Calculated properties

Zr(N(CH₃)₂)4-then-SiH₃Cl thermal ALD process for ZrSi₂ on Si-terminated ZrSi₂(021) (axes c < a < b), doses: 10 Pa for 2 s then 100 Pa for 10 s, with 5 s purges
functional: a mean-field microkinetic model on optB88-vdW//rev-vdW-DF2 (worse than guessing on published processes)
remark: this model missed its lab check; growth from the precursor alone may be false; the model has no sink for the precursor's carbon, so any that stays limits growth; saturation is unsure, as dense layers rebuild the surface; self-limited growth, off the film's composition, with solid C favoured; the cycles swing, perhaps falsely, and their mean is taken
net Si growth per cycle (200 °C): 0.50 atoms/nm²
net Zr growth per cycle (200 °C): 0.50 atoms/nm²

thermal TaSi₂ ALD with the tantalum precursor Ta((CH₃)₃CN)(N(CH₃)₂)3 pulsed before the co-reactant SiH₃Cl on silicon-terminated TaSi₂(10-12), doses: 10 Pa for 2 s then 100 Pa for 10 s, with 5 s purges
functional: a mean-field microkinetic model on rev-vdW-DF2 (worse than guessing on published processes)
remark: this model missed its lab check; growth from the precursor alone may be false; the model has no sink for the precursor's carbon, so any that stays limits growth; some by-products' volatility is assumed; saturation is unsure, as dense layers rebuild the surface; no growth of TaSi2, with solid Si3N4 favoured; that may be false, as this functional puts deposition too far uphill
net Si growth per cycle (300 °C): 0.00 atoms/nm²

three-step thermal ALD process for TiSi₂ with a Ti(C₆H₆)₂ dose, a SiH₄ dose and a H₂ dose, in that order, on Si/Ti-terminated C54-TiSi₂(131) (cell axes a < b < c), doses: 10 Pa for 2 s then 100 Pa for 10 s then 100 Pa for 10 s, with 5 s purges
functional: a mean-field microkinetic model on optB88-vdW//rev-vdW-DF2 (worse than guessing on published processes)
remark: this model missed its lab check; the model has no sink for the precursor's carbon, so any that stays limits growth; saturation is unsure, as dense layers rebuild the surface; no growth of TiSi2, with solid SiC favoured; that may be false, as this functional puts deposition too far uphill
net Si growth per cycle (200 °C): 0.025 atoms/nm²
net Ti growth per cycle (200 °C): 0.013 atoms/nm²